Simulation summary

Crystal, Case, Theory, Remark, Result
pristine Rh(111), "C atom (in C6H18N3Sn; bonded to 3 H and N; one of 6 alike) of reacted Sn(NMe2)4 (split into C6H18N3Sn (on Rh) and C2H6N (on Rh)), at a coverage of 1.01/nm²", RPBE ΔSCF on r2SCAN+rVV10 geometries, not checked against measurements; other products may be lower, C 1s binding energy shift with respect to C bound to 3 H and one N in gas-phase TDMASn after adding the work function of the adsorbate-free surface -0.78 eV
pristine Mo(110), "C atom (in C2H6N; bonded to 3 H and N; one of 2 alike) of the adsorbed product of the step SiMe3* → SiMe2* + Me* (earlier: SiMe3(NMe2) dissociates at its bond to NMe2), at a coverage of 0.89/nm²", RPBE ΔSCF on r2SCAN+rVV10 geometries, not checked against measurements; the product may have lower forms, C 1s core-level shift vs. C bound to 3 H and N in gas-phase DMATMS after adding the work function of the adsorbate-free surface -1.27 eV